compound, system, functional, remark, result
a-In-Ga-Zn-O (In:Ga:Zn = 3:2:1) containing an O_i defect, "at a site where it rests at charge 0 as a peroxide ion, with O bonded to In at 2.15 Å, Zn at 2.17 Å, In at 2.55 Å, and O bonded to Ga at 1.88 Å, Zn at 2.19 Å, Fermi level at the conduction band minimum, against ½O2", DD-PBE0, "a learned potential made the glass; not checked against measurements, and a related check on crystals missed; a single hole may be bound too weakly; one site in one model", ΔE_f (charge -1) -0.02 eV
interstitial fluorine in amorphous gallium zinc oxide (Ga:Zn = 1:1), "at a site where it rests at charge -1 as a fluoride ion, with F bonded to Zn at 1.87 Å, Zn at 2.02 Å, Fermi level at the conduction band minimum, against ½F2", r2SCAN meta-GGA, a learned potential made the glass; not checked against measurements; one site in one model, ΔE_f (charge -1) -3.98 eV
substitutional fluorine impurity (F_O) in amorphous In-Ga-Zn-O of composition In:Ga:Zn = 4:1:1, "at an O site originally bonded to Ga at 1.98 Å, In at 2.11 Å, In at 2.23 Å, In at 2.43 Å, Fermi level at the conduction band minimum, against ½F2 and ½O2", HSE06 hybrid DFT, a learned potential made the glass; not checked against measurements; one site in one model; includes a lasting rearrangement of the glass, ΔE_f (charge -1) 0.50 eV
CH* on Al-terminated θ-CuAl2(001), -, RPBE//rev-vdW-DF2, the same calculation in rev-vdW-DF2 missed its lab check, energy of formation from CH4(g) and H2(g) 0.98 eV